Calculated properties

AlGa2N3 (space group #44), (1 0 0) surface plane, 9.5 Å thick / PBE+D3(BJ) / E_vac − E_VBM: 5.67 eV
β-silicon nitride, (0001) surface plane, 4.4 Å thick / optB88-vdW / computed E_gap: 1.23 eV; vs experimental value: bulk Si3N4 (γ, spinel, Fd-3m): band gap 5.05 eV
Heusler FeCo2Ge (space group Fm-3m), (110) surface, 8.1 Å film / DFT-PBE / vacuum work function: 4.72 eV
Ta2W2Se7Te (space group P3m1), Br substituting for Se (site 5 of 7), 1 in 21 / PBE+D3(BJ) / substitutional energy: 0.82 eV
NiSb2Te4 (space group #166), two-dimensional crystal, 2-layer-thick film / vdW-DF-C09 / cleaving energy: 0.56 J/m2
InGaPAs (space group #25) / DFT-PBE / computed width of the largest electronic gap close to E_F: 0.285 eV / computed gap between the highest occupied and lowest unoccupied levels: 0.285 eV
NiCu4 (space group C2/m), (100) surface, 3.6 Å film / DFT-r2SCAN / vacuum work function: 4.87 eV
BN (space group P-6m2), sheet, 1 layer / DFT (LDA) / E_form: -1.51 eV atom⁻¹
Bi4SeS5 (space group #6), two-dimensional crystal, 1-layer slab / revPBE+D3 / computed minimum direct band gap: 1.505 eV
WMoS3Se (space group #8), two-dimensional crystal, 2-layer-thick film / r2SCAN+D3(BJ) / conduction-band effective mass: 0.40 m0
OsCoSb4 (space group #10), (1 1 0) surface plane, 5.6 Å thick / DFT (LDA) / vacuum work function: 4.43 eV
Ge5Si (space group #8), antimony-for-germanium substitution (next to 2 Ge and 2 Si), +1% biaxial strain in the (001) plane, 1/25 doping / DFT-PBEsol / lattice parameter a: 6.926 Å / cell parameter along the b axis: 12.09 Å / c lattice constant: 4.036 Å / mean dopant–neighbour distance over the 4 closest atoms: 2.628 Å / relative change in volume per atom: 1.197 %